Calculated properties

MoO₂Cl₂* dissociation to MoOCl₂* + O* on the (112) face of Si-terminated tetragonal MoSi₂ carrying 6.5 CH₃ per nm² (1.24 nm² cell) was studied in optB88-vdW//rev-vdW-DF2 (remark: the same calculation in rev-vdW-DF2 missed its lab check on clean surfaces' barriers; the surface itself rearranges; the layer rearranges into a higher form than its reference, and a lower one may exist; it may split as it lands; the layer has a lower arrangement that the search missed; may include a further rebuilding of the surface), where its transition-state energy relative to the adsorbed reactant equals 0.56 eV.
Within DFT-PBEsol, an SnS-type monolayer of SiGeTe₂ (Si and Te above, Ge and Te below) (relaxed from a polar start) (remark: not checked against measurements; another form is lower than the polar one) is found to have a Z_eff per metal atom over its polar displacement of 8.0 e.
Within ωB97M-V//ωB97X-D3(BJ), the gas-phase abstraction Al(N(CH3)2)3 + O → Al(CH3NCH2)(N(CH3)2)2 + OH (remark: this method missed its lab check on activation energies; the saddle lies below the separated products) is found to have a Δ‡H at 298 K (triplet PES, referenced to separated reactants) of -163.6 kJ mol⁻¹.
Ru-site Ge in amorphous Ru₇₀Ta₃₀ (mean over sites) was studied in DFT-r2SCAN (remark: a learned potential made the glass), where its net Bader charge of Ge equals -0.15 e, its Bader atomic volume of Ge equals 13.9 Å3, its magnetic moment on Ge equals 0 μB and its nearest-neighbor distance of Ge equals 2.46 angstrom.
Within DFT-r2SCAN, an O atom (bonded to 1 In, 1 Ga and 1 Zn; 3.92 Å from the defect) at an O vacancy (charge 0; the missing O was bonded to 2 In and 2 Zn; nearest metals In at 1.7 Å, Zn at 1.7 Å, In at 2.4 Å, Zn at 2.7 Å and Zn at 3.1 Å) in amorphous In-Ga-Zn-O (In:Ga:Zn = 5:1:6) (remark: such values missed their lab check; a learned potential made the glass) is found to have a ¹⁷O C_Q of 5.00 MHz and an electric field gradient asymmetry parameter of 0.40.
Within HSE06 on r2SCAN geometries, an O atom (bonded to 3 Ga; 3.99 Å from the defect) at an O vacancy holding one H (charge +1; as H on metal; the missing O was bonded to 3 Ga; nearest metals Ga at 1.7 Å, Ga at 1.9 Å, Ga at 2.3 Å, Ga at 3.0 Å and Ga at 3.7 Å) in am-Ga₂O₃ (remark: such values missed their lab check; a learned potential made the glass) is found to have a ¹⁷O C_Q of 4.32 MHz.
a shorted capacitor of polar (Pca21) Hf0.5Zr0.5O2 (111) between Pt(111) electrodes (8 cation planes thick, ordered alloy, fcc Pt strained to fit the film, abrupt single-domain model, polarization counted from cubic fluorite, planes counted from the interface that the polarization points away from) was studied in r2SCAN+rVV10 (remark: not checked against measurements; an electrode reconstructed), where its out-of-plane polar cation–anion displacement in cation layer 7 equals 0.17 angstrom and its out-of-plane polar cation–anion displacement in cation layer 8 equals 0.23 angstrom.
Within r2SCAN+rVV10, the etch step *Y + *OH + HF(g) + H2O(g) → *Y-F + H2O(g) + H2O(g) (HF turning OH into H2O, with H2O as the proton's relay) on hydroxylated bixbyite Y2O3(111), with 3.1 bridging OH per nm² (1.94 nm² cell) is found to have an Y-F separation at the saddle point (bond formed in the reaction) of 2.57 angstrom, a O-H distance at the transition state (a bond that the reaction forms, shorter of two) of 1.37 Å, a O-H distance at the transition state (a bond that the reaction forms, longer of two) of 1.47 Å, a F-H separation at the saddle point (bond broken in the reaction) of 1.00 angstrom, an O-H separation at the saddle point (bond broken in the reaction) of 1.10 angstrom and an O–Y separation at the saddle point (shortest of 3 bonds broken in the reaction) of 2.61 angstrom.
Within DD-PBE0 on HSE06 geometries, a complex of a Hf atom occupying an Al lattice site and a Zr atom occupying an Al lattice site in wurtzite aluminum nitride (charge +1, spin 1/2, about C1 symmetry, nucleus: Al with 4 N at 1.87 to 1.91 Å, 3.09 Å from the atom with the most spin) (remark: the isotropic part lacks core polarization) is found to have an a_iso(²⁷Al) of -5.94 MHz and a ²⁷Al anisotropic hyperfine constant b (A∥ = a + 2b) of 3.37 MHz.
bond scission in SiH₃N(CH₃)₂* to give N(CH₃)₂* and SiH₃* on Si-terminated NbSi₂(101̄2) with a pre-existing Cl adlayer of 9.1 atoms per nm² (1.53 nm² cell) was studied in RPBE//rev-vdW-DF2 (remark: the layer has a lower arrangement that the search missed; the surface itself rearranges; the layer rearranges into a higher form than its reference, and a lower one may exist; the search may have missed a lower arrangement of the layer; may include a further rebuilding of the surface), where its E_TS − E(gas-phase reactant) equals 2.41 eV.
The etch step *RhBr2 + *Br → RhBr3(g) (the Rh is an adatom, and takes Br from the terrace) on Rh(111) with 4.0 Br per nm² on its terrace (0.99 nm² cell) was studied in r2SCAN+rVV10 (remark: not checked against measurements; a higher saddle may lie on the way; r2SCAN+rVV10's magnetism here may be an artefact; the open-shell product is less sure; the saddle may be that of another motion), where its effective activation energy E_a,eff (largest uphill climb from any state to a later one, desorption included) equals 5.41 eV.
Within r2SCAN ΔSCF on r2SCAN+rVV10 geometries, a Cl atom (in Cl4Hf; bonded to Hf; Cl-Hf 2.37 Å) of reacted HfCl4 (turned into Cl4H2HfS (with H2S from the slab, on S and Zn)) on zinc-blende ZnS(110) with mixed molecular and dissociated H₂S, one per top Zn, one third as SH and H (coverage 0.82 per nm²) (remark: its lab check passed, but had no case like this; the surface is metastable, as it has a lower form; other products may be lower) is found to have a Cl 2p3/2 BE (vs. E_vac of the adsorbate-free surface, one-point calibration to experiment) of 203.87 eV.
Within PBEsol on r2SCAN geometries, one impact of a neutral 75 eV Ar atom on pristine Ru(0001) (incident along the normal, aimed at a point 0.1 Å from the highest Ru atom, on a line that passes 0.10 Å from Ru at the top and 1.48 Å from Ru 2.0 Å below the top, slab at 0 K, at the moment of the greatest force on the projectile) (remark: not checked against measurements; one trajectory, not a mean) is found to have a relative potential energy (reference: substrate at rest, projectile far from the surface) of 54.17 eV.
An ordered monolayer of the phosphonic acid C11H26NO3P (R-PO(OH)2 → RPO3H* + ½ H2, R = 11-aminoundecyl) on clean cobalt (0001) surface (3.17 molecules per nm², 1 per cell) was studied in optB88-vdW on rev-vdW-DF2 geometries (remark: not checked against measurements), where its reaction energy per molecule relative to the uncoated surface and gas-phase molecules (negative = favorable) equals -3.12 eV.
An O atom (bonded to 2 Ga and 1 Zn; to 1 Ga and 2 Zn without the defect; 1.83 Å from the defect) at an O vacancy holding one H (charge -1; as H on metal; the missing O was bonded to 2 Ga and 1 Zn; nearest metals Zn at 1.8 Å, Ga at 1.8 Å, Ga at 2.4 Å, Ga at 3.0 Å and Ga at 3.2 Å) in amorphous Ga-Zn oxide (Ga:Zn = 2:1) was studied in DFT-r2SCAN (remark: not checked against measurements; a learned potential made the glass; it may ionize in a larger cell; metals trap two of the electrons; without the cell's charged background, about 0.2 eV higher per unit of positive charge; with the core hole its sign may differ), where its initial-state O 1s core-level shift (CLS) from the mean O binding energy in the defect-free film equals -0.80 eV and its initial-state O 1s core-level binding energy shift relative to the same atom in the defect-free structure equals -0.16 eV.
interstitial H near the interface of amorphous Al2O3 on SnO(001) (0.0 Å into the SnO from interface 1, bonded to 1 O at charge +1, bonded to 1 Sn at charge -1) was studied in HISS (remark: one site in one model; a metastable level in HSE06; includes a wider rearrangement of the stack; the H stays a proton, with its electrons on the stack's own atoms; the same calculation in HSE06 missed its lab check), where its Fermi level position above the SnO VBM where the stable charge state changes between 0 and -1 equals 0.04 eV.